First-principles data

Formula & System & Theory & Remark & Length of the shortest cobalt–silicon bond [Å] & Largest bonded Co–Si distance [Å] & Substrate–adsorbate bond distance d(Co–Si) [Å] \\
\hline
bare CoSi2(111), ending in a Si-Co-Si trilayer & surface Co atom (bonded to 7 Si, and to Si of the adsorbate; 0.4 Å below the adsorbate-free surface's top heavy atom) beside intact adsorbed SiH2(NEt2)2, coverage 0.91 per nm² & r2SCAN+rVV10 & partly dissociated, with a bond stretched by over 18%; at best metastable, as a reacted form is lower & 2.29 & 2.43 & 2.33 \\